Computed values

r2SCAN+U+rVV10 predicts that LiTl2VBr6 (P-1) has a mean electron effective mass of 9.20 electron masses.